Crystal & Space group & Method & Remark & ΔE$_{f}$ [eV/atom] & lab value \\
\hline
MoGeSi & #107 & PBE & doubtful: it includes the strain energy of another functional's geometry & -0.28 & - \\
Ti$_{2}$HfPb$_{3}$O$_{9}$ & #99 & r2SCAN & doubtful: it relaxed to a cell whose proportions differ from the given one's by over 8% & -2.60 & - \\
Ga$_{3}$PAs$_{2}$ & #9 & SevenNet-0 (machine-learned potential) & - & -0.38 & - \\
SnGe$_{2}$S$_{3}$ & #164 & PET-MAD-S 1.6 (machine-learned potential) & - & -0.24 & - \\
ordered W₀.₅Mo₀.₅Se₀.₂₅S₀.₂₅Te₁.₅ & No. 6 & r2SCAN & doubtful: it includes the strain energy of another functional's geometry & -0.35 & - \\
Ni$_{2}$GeSi & #26 & PBEsol & - & -0.47 & - \\
ZrHfGe$_{2}$O$_{8}$ & #12 & WC & doubtful: it includes the strain energy of another functional's geometry & -2.62 & - \\
NbInBa$_{2}$O$_{6}$ & #38 & SevenNet-0 (machine-learned potential) & - & -2.55 & - \\
Li2TaNbO6 & R-3 & PBE & doubtful: it includes the strain energy of another functional's geometry & -2.65 & - \\
CuIn2Sn2 & C2/c & SevenNet-l3i5 (machine-learned potential) & - & 0.00 & - \\
NiTi$_{2}$Si$_{3}$ & #21 & PET-OMat-S (machine-learned potential) & - & -0.44 & - \\
iron gallium fluoride FeGaF₅ & Cmcm, #63 & PBE+U & - & -2.77 & - \\
PdNiSi & P63/mmc & rSCAN & doubtful: it includes the strain energy of another functional's geometry & -0.44 & - \\
SnCdO$_{2}$ & #6 & rev-vdW-DF2 & - & -1.15 & - \\
HgBaS$_{2}$ & #166 & SevenNet-l3i5 (machine-learned potential) & - & -1.13 & - \\
IrOsSe$_{4}$ & #10 & PET-OMat-S (machine-learned potential) & doubtful: it includes the strain energy of another functional's geometry & -0.08 & - \\
Ge$_{7}$Sn & #8 & PBE & doubtful: it includes the strain energy of another functional's geometry & 0.06 & - \\
MnSeTe & #14 & PET-OMat-S (machine-learned potential) & - & -0.22 & - \\
Cd$_{5}$SSe$_{2}$Te$_{2}$ & #44 & r2SCAN & - & -0.66 & - \\
Sn$_{2}$InCuP$_{4}$ & #82 & PET-MAD-S 1.6 (machine-learned potential) & - & -0.18 & - \\
InGa$_{5}$Sb$_{6}$ & #156 & r2SCAN & - & -0.22 & - \\
Cu$_{3}$Ru & #123 & PBEsol & - & 0.19 & - \\
OsCdSrO$_{4}$ & #107 & PBEsol & - & -1.46 & - \\
erbium cobalt germanide Er₂CoGe₂ & C2/m, #12 & PBE & - & -0.76 & - \\
Co$_{6}$TaAl & #123 & PBE & doubtful & -0.20 & - \\
Mg$_{2}$Li$_{2}$CO & #160 & PBEsol & - & -0.63 & - \\
BeAu & #198 & PBEsol & - & -0.21 & - \\
HfSiO$_{4}$ & #115 & LAK & doubtful: it includes the strain energy of another functional's geometry & -2.88 & HfSiO4 (hafnon (zircon structure), I41/amd): formation enthalpy -3.5422 eV/atom (298 K, drop solution calorimetry) \\
NiCo & #227 & revTPSS & doubtful: it includes the strain energy of another functional's geometry & 0.01 & - \\
NbTaB$_{2}$ & #9 & PBEsol & - & -0.87 & - \\
CaMnSe2 & I41/amd & PBEsol & doubtful: it includes the strain energy of another functional's geometry & -1.20 & - \\
InGaAlAs3 & Imm2 & PBE+rVV10L & doubtful: it includes the strain energy of another functional's geometry & -0.30 & - \\